Calculations on a Sn-on-Pb substitution in TaPb$_2$ScO$_6$ [Pmm2, #25] (1 of 8 replaced) with PW91 yield a calculated max. energy gap near E$_F$ of 2.343 eV and a calculated gap between the highest occupied and lowest unoccupied levels of 2.343 eV.